formula, space group, theory, result
tetragonal Cs2(SH)(SeH), "P4/m, no. 83", r2SCAN+rVV10, density 3.97 g/cm³; decomposition energy ΔEd (compound minus competing phases) 1 meV per atom; cohesive energy Ec 2.93 eV atom⁻¹
cubic Rh4Zr3Te4, "P-43m, no. 215", DFT-r2SCAN, density 7.98 g/cm³; decomposition energy ΔEd (compound minus competing phases) -76 meV per atom; cohesive energy Ec 5.31 eV atom⁻¹
Hf21TlGeC14Sb13, R3, DFT-r2SCAN, density 9.28 g/cm³; decomposition energy ΔEd (compound minus competing phases) 18 meV per atom; cohesive energy Ec 6.38 eV atom⁻¹; density of states at the Fermi energy 0.22 per eV per atom
tetragonal Pd15Se2, "P-4m2, no. 115", DFT-r2SCAN, density 10.50 g/cm³; decomposition energy ΔEd (compound minus competing phases) 38 meV per atom; cohesive energy Ec 3.98 eV atom⁻¹; density of states at the Fermi energy 1.06 per eV per atom
hexagonal CsSc4Zr3N8, "P-6m2, no. 187", r2SCAN+rVV10, density 5.62 g/cm³; cohesive energy Ec 6.55 eV atom⁻¹
Ta2NbHg, P4/nmm, DFT-r2SCAN, density 14.45 g/cm³; decomposition energy ΔEd (compound minus competing phases) 95 meV per atom; cohesive energy Ec 5.61 eV atom⁻¹; density of states at the Fermi energy 0.65 per eV per atom
RuIr3, R-3m, DFT-r2SCAN, density 20.05 g/cm³; decomposition energy ΔEd (compound minus competing phases) 25 meV per atom; cohesive energy Ec 6.93 eV atom⁻¹; density of states at the Fermi energy 0.86 per eV per atom
hexagonal Ti2TaO3, "P-62m, no. 189", DFT-r2SCAN, density 8.38 g/cm³; decomposition energy ΔEd (compound minus competing phases) 153 meV per atom; cohesive energy Ec 6.79 eV atom⁻¹; density of states at the Fermi energy 0.57 per eV per atom